Simulation summary

Crystal, Symmetry, Method, Result, lab value
rock salt lead(II) telluride, No. 225, B3LYP, calculated minimum direct energy gap 1.75 eV, "smallest direct gap = 0.32 eV (rocksalt, 300 K)"
rutile-type cobalt difluoride, -, LAK, G (polycrystalline average) 38.5 GPa; polycrystalline Young's modulus E 104 GPa; isotropic Poisson's ratio 0.352; elastic stiffness coefficient c11 138 GPa; elastic stiffness coefficient c12 108 GPa; elastic stiffness coefficient c13 92.4 GPa, "shear modulus = 39.22 GPa (rutile, 298 K, Hill average from single-crystal elastic constants, resonance), Poisson's ratio = 0.347 (rutile, 298 K, Hill average from single-crystal elastic constants, ultrasonic pulse)"